crystal; space group; case; theory; remark; result; expt.
WZ AlAs; -; -; PBEsol; -; "mass density 3.691 g/cm^3; average distance from each atom to its closest neighbor 2.458 angstrom; cell length a 4.009 angstrom; cell length c 6.589 angstrom; average of the 4 shortest interatomic distances from the As site 2.460 angstrom"; AlAs (phase not stated): density = 3760 kg/m³ (4 K)
In3AlP3As; Amm2; -; PBEsol; -; "mass density 4.540 g/cm^3; average distance from each atom to its closest neighbor 2.451 angstrom; cell length a 8.236 angstrom; lattice parameter b 8.243 angstrom; cell length c 11.62 angstrom"; -
NbPt2Se6; P-3m1; -; rev-vdW-DF2; -; "mass density 8.167 g/cm^3; average distance from each atom to its closest neighbor 2.560 angstrom; cell length a 3.678 angstrom; cell length c 16.61 angstrom; average of the 6 shortest interatomic distances from the Nb site 2.650 angstrom"; -
Cu3Ni3In2Sb2; Pmm2; -; PBEsol; -; "mass density 8.751 g/cm^3; average distance from each atom to its closest neighbor 2.492 angstrom; cell length a 4.180 angstrom; lattice parameter b 5.217 angstrom; cell length c 7.310 angstrom; average of the 11 shortest interatomic distances from the Cu site 2.717 angstrom"; -
TaMoSe4; P2/m; -; rev-vdW-DF2; -; "mass density 7.795 g/cm^3; average distance from each atom to its closest neighbor 2.574 angstrom; cell length a 5.865 angstrom; lattice parameter b 3.396 angstrom; cell length c 6.342 angstrom; β (conventional cell) 90.25 deg"; -
RuCoPd2Si8; P4mm; -; PBEsol; -; "mass density 5.652 g/cm^3; average distance from each atom to its closest neighbor 2.388 angstrom; cell length a 3.848 angstrom; cell length c 11.86 angstrom; average of the 8 shortest interatomic distances from the Pd site 2.487 angstrom"; -
cubic SrTiO3; Pm-3m; -2% [110] uniaxial strain; PBEsol; -; "mass density 5.224 g/cm^3; average distance from each atom to its closest neighbor 2.089 angstrom; minimum first-shell distance around O 1.932 angstrom; longest O bond length in the first coordination shell 1.954 angstrom; mean strain normal to the load axis 0.506 %"; unstrained SrTiO3 (cubic perovskite, Pm-3m): density = 5.118 g/cm³ (ceramic, X-ray (theoretical) density from measured unit cell volume, X-ray diffraction)
YNbFe4; F-43m; -; PBEsol; -; "mass density 8.009 g/cm^3; average distance from each atom to its closest neighbor 2.591 angstrom; cell length a 6.952 angstrom; average of the 16 shortest interatomic distances from the Nb site 2.913 angstrom"; -
Mg3SSe2; P3m1; -; PBEsol; -; "mass density 2.924 g/cm^3; average distance from each atom to its closest neighbor 2.505 angstrom; cell length a 4.126 angstrom; cell length c 10.13 angstrom; average of the 4 shortest interatomic distances from the Mg site 2.529 angstrom"; -
CuZnO2; P4/mmm; -; PBE; -; "mass density 6.751 g/cm^3; average distance from each atom to its closest neighbor 2.146 angstrom; cell length a 3.035 angstrom; cell length c 4.296 angstrom; average of the 6 shortest interatomic distances from the Cu site 2.147 angstrom"; -
MgCdZn2Se4; Pm; -; PBEsol; -; "mass density 4.899 g/cm^3; average distance from each atom to its closest neighbor 2.481 angstrom; cell length a 7.098 angstrom; lattice parameter b 4.112 angstrom; cell length c 7.172 angstrom; β (conventional cell) 109.2 deg"; -
LuHfNbAl; Pmm2; -; PBE; -; "mass density 9.365 g/cm^3; average distance from each atom to its closest neighbor 3.002 angstrom; cell length a 3.110 angstrom; lattice parameter b 4.976 angstrom; cell length c 5.422 angstrom; average of the 12 shortest interatomic distances from the Lu site 3.116 angstrom"; -
wurtzite BeS; -; -; PBE; -; "mass density 2.349 g/cm^3; average distance from each atom to its closest neighbor 2.110 angstrom; cell length a 3.439 angstrom; cell length c 5.667 angstrom; average of the 4 shortest interatomic distances from the S site 2.113 angstrom"; BeS (ZnS type, F-43m): density = 2.36 g/cm³
GeSiN2O; P1; P1 order with 52% unlike pairs; PBE; -; "mass density 3.647 g/cm^3; average distance from each atom to its closest neighbor 1.718 angstrom; cell length a 5.347 angstrom; lattice parameter b 5.675 angstrom; cell length c 6.877 angstrom"; -
WP; P63/mmc; pressure 2.5 GPa, wurtzite (B4) input structure; PBEsol; -; "mass density 10.33 g/cm^3; average distance from each atom to its closest neighbor 2.334 angstrom; minimum distance from W to any other atom 2.334 angstrom"; WP (MnP-type, Pnma) at ambient pressure: density = 12.3 g/cm³
LiBiO2; R-3m; -; r2SCAN; -; "mass density 7.662 g/cm^3; average distance from each atom to its closest neighbor 2.369 angstrom; cell length a 3.447 angstrom; cell length c 15.67 angstrom; average of the 6 shortest interatomic distances from the Li site 2.358 angstrom"; -
K; Im-3m; -; PBEsol; -; mass density 0.919 g/cm^3; density = 0.855 g/cm³ (bcc, 293 K)
Au2PbSnO4; P-3m1; at 10 GPa; PBE; -; "mass density 10.29 g/cm^3; volumetric strain -10.63 %"; -
ordered SnS1.25Se0.75; Cm; ordered, space group Cm, 46% unlike pairs; PBE+D3(BJ); -; "mass density 5.109 g/cm^3; average distance from each atom to its closest neighbor 2.624 angstrom; cell length a 24.37 angstrom; lattice parameter b 3.735 angstrom; cell length c 6.459 angstrom; β (conventional cell) 105.4 deg"; -
InGaN2; P3m1; P3m1 order with 38% unlike pairs; LDA; -; "mass density 6.755 g/cm^3; average distance from each atom to its closest neighbor 1.985 angstrom; cell length a 3.324 angstrom; cell length c 21.84 angstrom"; -
Ag2PbGeS4; Aem2; -; PBEsol; -; "mass density 5.454 g/cm^3; average distance from each atom to its closest neighbor 2.359 angstrom; cell length a 7.141 angstrom; lattice parameter b 7.573 angstrom; cell length c 14.05 angstrom"; -
HfGe4SiN8; C2/m; -; PBE; -; "mass density 6.834 g/cm^3; average distance from each atom to its closest neighbor 1.935 angstrom; cell length a 10.30 angstrom; lattice parameter b 5.908 angstrom; cell length c 5.953 angstrom; β (conventional cell) 125.2 deg"; -
Ca3VCAs2; P-6m2; -; PBE; -; "mass density 3.509 g/cm^3; average distance from each atom to its closest neighbor 2.594 angstrom; cell length a 3.759 angstrom; cell length c 12.88 angstrom; average of the 3 shortest interatomic distances from the V site 2.170 angstrom"; -
MgCdCo4O6; Cm; -; PBE; not the ground state; "mass density 5.120 g/cm^3; average distance from each atom to its closest neighbor 1.993 angstrom; cell length a 5.730 angstrom; lattice parameter b 9.956 angstrom; cell length c 5.327 angstrom; β (conventional cell) 90.05 deg"; -